DFT results

LaMnSbO$_6$ [P312, #149], (10-10) biaxial strain, ε = -2%; B3PW91; total magnetic moment per atom: 0.33 μ_B/atom
Rb$_3$K$_3$OTe$_2$ [Fmm2, #42]; WC (remark: doubtful: it includes the strain energy of another functional's geometry); enthalpy of mixing ΔH$_{mix}$ from the Fm-3m end members Rb$_6$OTe$_2$ and K$_6$OTe$_2$: 3.106 meV per atom
Na$_2$Li$_2$ZrO$_4$ [C2/m, #12]; PBEsol; average high-frequency dielectric constant: 3.311; long-wavelength refractive index n$_∞$ averaged over polarisation directions: 1.820
ZrHfCN [I-4m2, #119]; HISS; electronic density of states near the Fermi level (within about 0.2 eV): 0.167 states/eV per atom
bcc K, (001) biaxial strain, ε = +1%; PBEsol; electronic density of states near the Fermi level (within about 0.2 eV): 0.742 states/eV per atom; mean Fermi velocity ⟨v$_F$⟩: 8.278 10⁵ m/s; intraband plasma frequency ω$_p$ (isotropic average): 4.220 eV; ab-plane unscreened plasma frequency: 4.221 eV; ω$_p$ ∥ c: 4.218 eV; direction-averaged ρλ: 21.85 10⁻¹⁶ Ω m²; vs measured: unstrained K (Im-3m): plasma energy = 3.9 eV; unstrained K (bcc, Im-3m): plasma energy = 3.72 eV (optical)
Y$_2$CuZn [P4/mmm, #123]; r²SCAN; formation enthalpy: -0.32 eV/atom
Cd2MnI2Cl4 [C2/m]; LDA; formation enthalpy: -1.12 eV/atom
Hf$_2$S$_4$Br$_3$Cl [P1, #1]; rVV10; calculated band gap E$_g$: 1.59 eV
BaSrCuO2Se [I4/mmm]; PBEsol; bulk modulus: 69 GPa
Pb3SnSTe3 [R3m]; PET-MAD-S 1.6 (machine-learned potential); V/N: 32.3 Å^3/atom
In$_2$Al$_2$AsSb$_3$ [P-4m2, #115]; PBEsol (remark: without LO-TO splitting); ω$_{max}$(Γ): 321 cm⁻¹
InGa$_3$As$_4$ [I-42m, #121], pressure: 3 GPa; HSE06; V/N: 23.3 Å^3/atom
Ta2AgGa5 [P4/mmm], on the lattice of Ta2AgAl5; PBEsol; electronic density of states near the Fermi level (within about 0.2 eV): 0.462 states/eV per atom
ZrNbVN$_3$ [P6$_3$22, #182]; r²SCAN; V/N: 10.9 Å^3/atom
Ti$_3$SbGa$_2$N$_2$ [P3m1, #156]; PBEsol; formation enthalpy: -0.87 eV/atom
CdIn$_2$GeO$_6$ [R-3, #148]; HSE06; calculated band gap E$_g$: 2.54 eV